| formula | symmetry | system | method | remark | result |
|---|---|---|---|---|---|
| Cd-doped rock-salt MgO (4 Cd replacing Mg in 16 formula units) | - | one quasi-random cell, stress-free, space group P1 | DD-PBE0 on r2SCAN+rVV10 geometries | not checked against measurements | calculated energy gap 4.38 eV |
| aqueous Si(NH2)(OH)2-OSiH3 + HF + H3O⁺ reaction (Si–O cleavage, silicon oxynitride cluster model) | - | 3 further explicit waters, etchant at 1 mol/L, its parts already together, associative path | ωB97M-V/SMD//B3LYP-D4 | this method missed its lab check | G(product complex) − G(separated reactants) at 25 °C -37.4 kJ mol⁻¹ |
| N2H4* → NH2NH* + H* step on the (10-15) facet of Ru precovered with 1.2 DMBD per nm² | - | 1.69 nm² cell, dmbd: 2,3-dimethylbutadiene | rev-vdW-DF2 | - | breaking N-H bond distance at the TS 1.52 angstrom; rigid-slab imaginary frequency at the first-order saddle point, given as a positive number 1221 cm-1; transition-state net Bader charge of the adsorbate -0.21 e; change in forward activation energy on including zero-point energy -0.24 eV |
| dissociation of adsorbed CH3CH2OH into adsorbed CH3CH2O and H on Mo(110) with 1.7 preadsorbed ethylbenzene molecules per nm² | - | 1.75 nm² cell, PhEt: ethylbenzene | optB88-vdW//rev-vdW-DF2 | not checked against measurements; the search may have missed a lower arrangement of the layer | reaction energy at infinite separation of the adsorbed species -1.63 eV |
| solid Mo(iPr-amd)(C3H7N)Cl3 (C3H7N has SMILES CC(C)[N-2]) | - | molecular crystal, space group P21/c, 8 formula units per primitive cell, hypothetical packing copied from the W analogue, an ordered model of a disordered crystal | PBE0-D4//rev-vdW-DF2 | the same calculation in rev-vdW-DF2 missed its lab check on differences between like compounds | magnitude of the static lattice energy (vibrations neglected) 118.4 kJ mol⁻¹; molar enthalpy of sublimation at T = 298 K, taken as the electronic sublimation energy minus 2RT 113.4 kJ mol⁻¹; D4 London dispersion contribution to the sublimation energy (no vibrations) 106.7 kJ mol⁻¹ |
| intermediate in the aqueous cleavage of the Si-O bond of Si(OH)3-OB(OH)2 (a cluster model of borosilicate glass) by H2PO4⁻ | - | 3 further explicit waters, etchant at 1 mol/L, associative path; at this point: adduct | B3LYP-D4/C-PCM | - | length of the Si–O bond to the leaving group 1.737 angstrom |
| alpha-gallium nitride | - | beryllium incorporated on the gallium sublattice adjacent to sulfur incorporated on the nitrogen sublattice (Be_Ga–S_N), charge 0, Cs symmetry, local vibrational mode: the highest of 5, in a phonon gap | r2SCAN | its lab check passed, but had no case like this | harmonic frequency 469 cm-1 |
| wurtzite AlN(0001) film sandwiched between Ti-terminated TiN(111) electrodes under short-circuit conditions | - | 8 cation planes thick, rock-salt TiN strained to fit the film, abrupt single-domain model, with 1/3 N removed for each outermost cation at its top interface, polarized toward the top interface, at the interface that the polarization points toward | r2SCAN+rVV10 | not checked against measurements; the film reconstructed here | interfacial Al–Ti contact density (Al in the film, Ti in the electrode) 36.0 per nm²; minimum Al(film)–Ti(electrode) interatomic distance d_min 2.82 angstrom; average contact length d_avg from aluminum in the film to titanium in the electrode 2.85 angstrom |
| N_O near the a-Al2O3/a-InGaZnO4 interface | - | 0.6 Å into the amorphous InGaZnO4 from interface 2 | HISS | one site in one model; a metastable level in HSE06; includes a wider rearrangement of the stack; an unsure charge correction; its depth differs with its charge; the same calculation in HSE06 missed its lab check | defect level (+5/+4) above EV of a-InGaZnO4 2.23 eV |
| aqueous cleavage of the Si-O bond of Si(OH)3-OC(O)CH3 (a cluster model of deposited SiO2) by F⁻ | - | 3 further explicit waters, etchant at 1 mol/L, associative path | LC-ωPBE-D3(BJ)/SMD//B3LYP-D4 | this method missed its lab check | ΔG‡ at 25 °C (maximum rise in G from the reactants or any prior minimum) 35.7 kJ mol⁻¹; lg(k/s⁻¹) per bond from Eyring theory at 25 °C and c(etchant) = 1 mol/L 6.5 |
| a-Si:H with C_H = 10 at.% (simulation cell: H12Si108) | - | reaction Si-H + NH3 → Si-NH2 + H2 of one molecule with one Si-H bond, at one 1.5 Å bond picked for a low transition state, with the attacked Si bonded to H at 1.50, Si at 2.32, Si at 2.36 and Si at 2.37 Å, and the leaving H to 1 Si | r2SCAN+rVV10 | this method missed its lab check on reaction energies; a learned potential made the glass; some cells of the glass have a lower form | free energy change of the reaction at 25 °C with the by-product evolved as gas and every gaseous species at 1 bar -0.38 eV; free energy change of the reaction at 400 °C with the by-product evolved as gas and every gaseous species at 1 bar -0.30 eV; free energy change of the reaction at 900 °C with the by-product evolved as gas and every gaseous species at 1 bar -0.24 eV |
| alpha-Al2O3 | R-3c | Ga on Al's site next to Zr on Al's site, charge 0, spin 1/2, about C1 symmetry, nucleus: Zr with 6 O at 2.00 to 2.19 Å, part of the defect and with the most spin | HSE06 | this charge is never the stable one | atomic spin population (Voronoi partitioning) 0.702 electrons; site-projected net spin of s character (PAW sphere) 0.062 electrons; atomic p spin population ρp (PAW sphere) -0.001 electrons; d-projected spin magnetization within the atom's PAW sphere 0.555 electrons; f component of the site's PAW-sphere spin magnetisation 0.001 electrons |